a-InGaZnO4 (cooling rate 270 K/ps), In atom (with a share of the trapped electrons; neighbours O at 2.22, 2.24 and 2.36 Å; nearest metal Ga at 3.05 Å; 2.69 Å from the defect) at interstitial H (charge -1; as a hydroxyl; nearest metals Zn at 2.5 Å, In at 2.5 Å, In at 2.7 Å, Zn at 2.7 Å and Zn at 2.8 Å) | r²SCAN (remark: such values missed their lab check, which had only other elements; a learned potential made the glass; the structure isn't a minimum in HSE06; it may ionize in a larger cell; metals trap two of the electrons, and in HSE06 such forms are almost never as stable as charge +1; includes a lasting rearrangement of the glass) | ¹¹⁵In quadrupole coupling C_Q (eQV_zz/h): -271 MHz | quadrupolar asymmetry: 0.42
amorphous In-Ga-Zn oxide (In:Ga:Zn = 2:1:1), In atom (bonded to 5 O at 2.03 to 2.39 Å), defect-free, quenched sample 6 | r²SCAN (remark: such values missed their lab check, which had only other elements; a learned potential made the glass) | ¹¹⁵In quadrupole coupling C_Q (eQV_zz/h): 182 MHz | quadrupolar asymmetry: 0.62
amorphous-phase In2O3, In atom (bonded to 5 O at 2.06 to 2.22 Å), defect-free, quenched sample 2 | HSE06 on r2SCAN geometries (remark: such values missed their lab check, which had only other elements; a learned potential made the glass) | ¹¹⁵In quadrupole coupling C_Q (eQV_zz/h): 242 MHz
a-In–Ga–Zn–O with cation ratio In:Ga:Zn = 2:1:3, In atom (bonded to 5 O; to 4 O without the defect; 2.72 Å from the defect) at interstitial H (charge -1; as a hydroxyl; nearest metals Zn at 2.4 Å, Zn at 2.6 Å, In at 2.7 Å, In at 2.7 Å and Zn at 2.8 Å) | HSE06 on r2SCAN geometries (remark: such values missed their lab check, which had only other elements; a learned potential made the glass; it may ionize in a larger cell; metals trap two of the electrons, and in HSE06 such forms are almost never as stable as charge +1; includes a lasting rearrangement of the glass) | ¹¹⁵In quadrupole coupling C_Q (eQV_zz/h): -286 MHz
a-In–Ga–Zn–O with cation ratio In:Ga:Zn = 2:2:1, In atom (bonded to 5 O; 2.68 Å from the defect) at interstitial H (charge -1; as a hydroxyl; nearest metals Ga at 2.5 Å, In at 2.7 Å, Ga at 3.2 Å, In at 3.2 Å and Ga at 3.5 Å) | HSE06 on r2SCAN geometries (remark: such values missed their lab check, which had only other elements; a learned potential made the glass; it may ionize in a larger cell; metals trap two of the electrons, and in HSE06 such forms are almost never as stable as charge +1; includes a lasting rearrangement of the glass) | ¹¹⁵In quadrupole coupling C_Q (eQV_zz/h): 381 MHz
a-In–Ga–Zn–O with cation ratio In:Ga:Zn = 5:1:3, In atom (bonded to 5 O and 1 H; to 5 O without the defect; 2.29 Å from the defect) at interstitial H (charge -1; as H on metal; nearest metals In at 1.8 Å, In at 2.3 Å, In at 2.4 Å, Zn at 2.7 Å and In at 3.4 Å) | r²SCAN (remark: such values missed their lab check, which had only other elements; a learned potential made the glass; usually not the lowest form at this charge; includes a lasting rearrangement of the glass) | ¹¹⁵In quadrupole coupling C_Q (eQV_zz/h): 221 MHz | quadrupolar asymmetry: 0.32
amorphous indium zinc oxide with an atomic In:Zn ratio of 5:1, In atom (bonded to 5 O at 2.01 to 2.20 Å), defect-free, quenched sample 1 | LAK on r2SCAN geometries (remark: such values missed their lab check, which had only other elements; a learned potential made the glass) | ¹¹⁵In quadrupole coupling C_Q (eQV_zz/h): -190 MHz
a-In–Ga–Zn–O with cation ratio In:Ga:Zn = 3:1:1, In atom (bonded to 5 O at 2.06 to 2.20 Å), defect-free, quenched sample 3 | HSE06 on r2SCAN geometries (remark: such values missed their lab check, which had only other elements; a learned potential made the glass) | ¹¹⁵In quadrupole coupling C_Q (eQV_zz/h): -209 MHz
amorphous indium gallium oxide with an atomic In:Ga ratio of 1:1, In atom (bonded to 6 O; to 5 O without the defect; 3.12 Å from the defect) at interstitial H (charge -1; as H on metal; nearest metals Ga at 1.8 Å, In at 2.0 Å, In at 2.7 Å, In at 3.1 Å and In at 3.4 Å) | LAK on r2SCAN geometries (remark: such values missed their lab check, which had only other elements; a learned potential made the glass; usually not the lowest form at this charge; includes a lasting rearrangement of the glass) | ¹¹⁵In quadrupole coupling C_Q (eQV_zz/h): -228 MHz
a-In–Ga–Zn–O with cation ratio In:Ga:Zn = 2:3:1, In atom (bonded to 5 O; 3.86 Å from the defect) at an O vacancy holding two H (charge +2; as one H on metal and a hydroxyl; the missing O was bonded to 1 In and 2 Ga; nearest metals Ga at 2.0 Å, In at 2.0 Å, Ga at 2.5 Å, Zn at 3.5 Å and Ga at 3.5 Å) | r²SCAN (remark: such values missed their lab check, which had only other elements; a learned potential made the glass) | ¹¹⁵In quadrupole coupling C_Q (eQV_zz/h): 208 MHz | quadrupolar asymmetry: 0.35
amorphous In-Ga oxide (In:Ga = 2:1), In atom (neighbours O at 2.07, 2.08, 2.19, 2.20 and 2.24 Å; nearest metal Ga at 3.28 Å; 2.59 Å from the defect) at an O vacancy (charge +2; the missing O was bonded to 2 In and 1 Ga; nearest metals Ga at 1.8 Å, In at 2.5 Å, In at 2.6 Å, In at 2.9 Å and In at 3.4 Å) | r²SCAN (remark: such values missed their lab check, which had only other elements; a learned potential made the glass; includes a lasting rearrangement of the glass) | ¹¹⁵In quadrupole coupling C_Q (eQV_zz/h): 213 MHz | quadrupolar asymmetry: 0.80
a-In–Ga–Zn–O with cation ratio In:Ga:Zn = 4:1:1, In atom (with a share of the trapped electrons; neighbours O at 2.08, 2.10 and 2.15 Å; nearest metal In at 2.86 Å; 1.48 Å from the defect) at an O vacancy (charge 0; the missing O was bonded to 3 In; nearest metals In at 1.5 Å, In at 1.9 Å, In at 2.9 Å, In at 3.5 Å and In at 3.7 Å) | r²SCAN (remark: such values missed their lab check, which had only other elements; a learned potential made the glass; the structure isn't a minimum in HSE06) | ¹¹⁵In quadrupole coupling C_Q (eQV_zz/h): 155 MHz | quadrupolar asymmetry: 0.28
amorphous indium zinc oxide with an atomic In:Zn ratio of 1:1, In atom (bonded to 5 O and 1 H; to 6 O without the defect; 1.97 Å from the defect) at an O vacancy holding one H (charge +1; as H on metal; the missing O was bonded to 1 In and 3 Zn; nearest metals Zn at 1.7 Å, In at 2.2 Å, Zn at 2.4 Å, Zn at 2.5 Å and In at 3.3 Å) | r²SCAN (remark: such values missed their lab check, which had only other elements; a learned potential made the glass) | ¹¹⁵In quadrupole coupling C_Q (eQV_zz/h): -63 MHz | quadrupolar asymmetry: 0.67
amorphous indium zinc oxide with an atomic In:Zn ratio of 1:3, In atom (bonded to 5 O; 2.09 Å from the defect) at an O vacancy holding one H (charge +1; as H on metal; the missing O was bonded to 1 In and 3 Zn; nearest metals Zn at 1.7 Å, In at 2.1 Å, Zn at 2.2 Å, Zn at 2.5 Å and Zn at 3.1 Å) | LAK on r2SCAN geometries (remark: such values missed their lab check, which had only other elements; a learned potential made the glass) | ¹¹⁵In quadrupole coupling C_Q (eQV_zz/h): 111 MHz
amorphous In-Ga-Zn oxide (In:Ga:Zn = 5:1:6), In atom (bonded to 5 O; 3.98 Å from the defect) (the lower in coupling of 2 such) at an O vacancy holding two H (charge 0; as two H on metals; the missing O was bonded to 3 In; nearest metals In at 2.0 Å, In at 2.4 Å, In at 2.5 Å, In at 2.6 Å and In at 3.1 Å) | HSE06 on r2SCAN geometries (remark: such values missed their lab check, which had only other elements; a learned potential made the glass; includes a lasting rearrangement of the glass) | ¹¹⁵In quadrupole coupling C_Q (eQV_zz/h): -184 MHz
a-In–Ga–Zn–O with cation ratio In:Ga:Zn = 3:1:2, In atom (bonded to 6 O at 2.10 to 2.39 Å), defect-free, quenched sample 6 | LAK on r2SCAN geometries (remark: such values missed their lab check, which had only other elements; a learned potential made the glass) | ¹¹⁵In quadrupole coupling C_Q (eQV_zz/h): 206 MHz